Computed values

Formula  Symmetry  System  Functional  Remark  Result
Ta3CP2  R32, #155  -  PET-OMAD-S (machine-learned potential)  -  K0 230 GPa
ZrCuSiAs  P4/nmm, #129  with +2% equibiaxial strain parallel to (001) in the ordered crystal's frame  PW91  -  average DOS within approximately ±0.4 eV of the Fermi level 0.205 states/eV per atom
BP  P63/mmc  sheet, 5 layers  rev-vdW-DF2  -  cleavage energy 0.43 J/m2
KLiTa2O6  C2, #5  neutral missing tantalum atom (v_{Ta}) (site 2 of 2), 30 atoms/cell  DFT-PBEsol  doubtful  cell spin magnetic moment 0.001 μB; maximum site-projected spin moment 0.000 μB
MoAsF  R3m, #160  ultrathin sheet, 1 layer thick  PBE+D3(BJ)  -  cleavage energy 0.44 J/m2
B2 NiAl  Pm-3m, #221  substitutional gallium impurity at the aluminum site (Ga_{Al}), x_Ga = 3.12%  DFT (LDA)  -  average DOS within approximately ±0.4 eV of the Fermi level 0.451 states/eV per atom
(010)-oriented In2GaSb2As surface  Cm, #8  9.0 Å slab  r2SCAN+D4  -  IP 4.94 eV
(11-20)-oriented IrCuAl4 surface  R-3m, #166  6.2 Å slab  PET-OMAD-S (machine-learned potential)  -  E_surf 1.44 J/m2
InAl2BP4  P3m1  (11-20) surface, 7.5 Å film  DFT-PBEsol  -  IP 5.32 eV
ordered WGe0.5Si1.5  Amm2, #38  -  PET-OMat-S (machine-learned potential)  -  formation energy from the elements -0.21 eV/atom
InNbO4  P2/c  -  DFT-r2SCAN  -  theoretical energy gap 3.75 eV
Ta2CSe  P-6m2  (11-20) surface, 6.4 Å film  DFT-PBE  -  average nearest-neighbor distance 2.247 Å; film thickness measured between the outermost atomic centers 5.666 Å; shortest interatomic distance d_min 2.036 Å
ordered Zr0.25Hf0.75O2  Cmmm, #65  -  HSE06@PBE  -  theoretical energy gap 5.65 eV
(111)-oriented diamond-cubic Ge surface  -  9.8 Å thick hydrogen-passivated film  DFT-PBE  -  electron affinity (EA) 3.77 eV
Ge4Si3C  R3m, #160  -  DFT (LDA)  -  average DOS within approximately ±0.2 eV of the Fermi level 0.083 states/eV per atom
IrAl  -  (110) thin film, t ≈ 11 Å, outermost Al atoms replaced with W  DFT-PBEsol  -  vacuum work function 5.00 eV